We ran ωB97M-V//ωB97X-D3(BJ) on dissociative electron ionisation of an isolated IrH2 molecule giving neutral IrH, H⁺ and 2 outgoing electrons (remark: not checked against measurements) and found that its thermochemical threshold energy at 0 K is 16.47 eV.

When the gas-phase dissociative electron attachment e⁻ + HfI(NMe2) → Hf(NMe2) + I⁻ is calculated with PBE0-D3(BJ)//ωB97X-D3(BJ) (remark: not checked against measurements), the thermochemical threshold energy at 0 K is 0.75 eV.

When the gas-phase dissociative ionization e⁻ + Al(tBu)Cl2 → Al(tBu)Cl + Cl⁺ + 2 e⁻ is calculated with ωB97M-V//ωB97X-D3(BJ) (remark: not checked against measurements), the thermochemical threshold energy at 0 K is 18.10 eV.

When the gas-phase ion-pair formation e⁻ + MgCpBr → MgBr⁺ + Cp⁻ + e⁻ is calculated with B2GP-PLYP-D3(BJ)//ωB97X-D3(BJ) (remark: not checked against measurements), the thermochemical threshold energy at 0 K is 9.39 eV.

When the gas-phase dissociative ionization e⁻ + ZrCl3(OPh) → ZrCl3⁺ + OPh + 2 e⁻ is calculated with ωB97M-V//ωB97X-D3(BJ) (remark: not checked against measurements), the thermochemical threshold energy at 0 K is 12.07 eV.

We ran PBE0-D3(BJ)//ωB97X-D3(BJ) on the gas-phase dissociative ionization e⁻ + SiEt(OMe)3 → Si(OMe)3⁺ + C2H5 + 2 e⁻ (remark: not checked against measurements) and found that its thermochemical threshold energy at 0 K is 9.95 eV.

We ran B2GP-PLYP-D3(BJ)//ωB97X-D3(BJ) on the Ir(CO)2 + Cl⁻ channel of DEA to gaseous IrCl(CO)2 (remark: not checked against measurements) and found that its thermochemical threshold energy at 0 K is 0.47 eV.

When the gas-phase ion-pair formation e⁻ + RuS → Ru⁺ + S⁻ + e⁻ is calculated with B2GP-PLYP-D3(BJ)//ωB97X-D3(BJ) (remark: not checked against measurements; includes a large, rough spin-orbit shift; an atom's spin-orbit lowering may be too small), the thermochemical threshold energy at 0 K is 9.23 eV.

We ran ωB97M-V//ωB97X-D3(BJ) on the gas-phase dissociative electron attachment e⁻ + BH(NMe2)2 → B(NMe2)2 + H⁻ (remark: not checked against measurements) and found that its thermochemical threshold energy at 0 K is 3.80 eV.

When the gas-phase dissociative electron attachment e⁻ + (CH2SiCl2)2 → C2H4Cl3Si2⁻ (SMILES Cl[Si]1C[Si](Cl)(Cl)C1) + Cl (parent molecule: 1,1,3,3-tetrachloro-1,3-disilacyclobutane) is calculated with ωB97M-V//ωB97X-D3(BJ) (remark: not checked against measurements), the thermochemical threshold energy at 0 K is 2.35 eV.

When the gas-phase dissociative ionization e⁻ + SiMe2(OSiH3) → SiMe2 + SiH3O⁺ (rearranged) + 2 e⁻ is calculated with CCSD(T)//ωB97X-D3(BJ) (remark: not checked against measurements), the thermochemical threshold energy at 0 K is 10.73 eV.

When the reaction CH3CHF2(g) + e⁻ → CHF2⁺(g) + CH3⁻(g) + e⁻ (parent molecule: 1,1-difluoroethane) is calculated with ωB97M-V//ωB97X-D3(BJ) (remark: not checked against measurements), the thermochemical threshold energy at 0 K is 12.68 eV.

We ran r2SCAN-D4//ωB97X-D3(BJ) on the gas-phase ion-pair formation e⁻ + Ir(OH)3 → Ir(OH)2⁺ + OH⁻ + e⁻ (remark: not checked against measurements; includes a large, rough spin-orbit shift) and found that its thermochemical threshold energy at 0 K is 10.28 eV.

We ran ωB97M-V//ωB97X-D3(BJ) on the gas-phase dissociative ionization e⁻ + Sn(NEtMe)2 → Sn(NEtMe)⁺ + NEtMe + 2 e⁻ (remark: not checked against measurements) and found that its thermochemical threshold energy at 0 K is 8.63 eV.

When the gas-phase ion-pair formation e⁻ + InH(OtBu) → InH⁻ + OtBu⁺ (rearranged) + e⁻ is calculated with CCSD(T)//ωB97X-D3(BJ) (remark: not checked against measurements), the thermochemical threshold energy at 0 K is 7.61 eV.

When the MoHF2 + H⁻ channel of DEA to gaseous MoH2F2 is calculated with r2SCAN-D4//ωB97X-D3(BJ) (remark: not checked against measurements; a ground state's spin is unsure), the thermochemical threshold energy at 0 K is 1.97 eV.

We ran CCSD(T)//ωB97X-D3(BJ) on F-atom loss on electron ionization of gaseous MoFCl (products: MoCl⁺ + F + 2 e⁻) (remark: not checked against measurements) and found that its thermochemical threshold energy at 0 K is 13.24 eV.

We ran ωB97M-V//ωB97X-D3(BJ) on the SiCl2Br + H⁻ channel of DEA to gaseous SiHCl2Br (remark: not checked against measurements) and found that its thermochemical threshold energy at 0 K is 3.10 eV.

We ran B2GP-PLYP-D3(BJ)//ωB97X-D3(BJ) on the gas-phase dissociative ionization e⁻ + GeCl(OMe) → GeCl⁺ + OCH3 + 2 e⁻ (remark: not checked against measurements) and found that its thermochemical threshold energy at 0 K is 11.32 eV.

When the gas-phase dissociative electron attachment e⁻ + Mo(iPrCp)H → MoH⁻ + iPrCp is calculated with ωB97M-V//ωB97X-D3(BJ) (remark: not checked against measurements; a ground state's spin is unsure), the thermochemical threshold energy at 0 K is 2.59 eV.

We ran B2GP-PLYP-D3(BJ)//ωB97X-D3(BJ) on O-atom loss on electron ionization of gaseous NiOBr (products: NiBr⁺ + O + 2 e⁻) (remark: not checked against measurements; a ground state's spin is unsure) and found that its thermochemical threshold energy at 0 K is 12.06 eV.

We ran r2SCAN-D4//ωB97X-D3(BJ) on gas-phase negative ion formation via e⁻ + SeHBr → SeBr⁻ + H (remark: not checked against measurements) and found that its thermochemical threshold energy at 0 K is 0.56 eV.

When the gas-phase dissociative electron attachment e⁻ + PhCN → Ph + CN⁻ (parent molecule: benzonitrile) is calculated with PBE0-D3(BJ)//ωB97X-D3(BJ) (remark: not checked against measurements), the thermochemical threshold energy at 0 K is 2.00 eV.

When the gas-phase dissociative electron attachment e⁻ + ZrS2 → ZrS + S⁻ is calculated with ωB97M-V//ωB97X-D3(BJ) (remark: not checked against measurements; a ground state's spin is unsure; spin-contaminated), the thermochemical threshold energy at 0 K is 2.89 eV.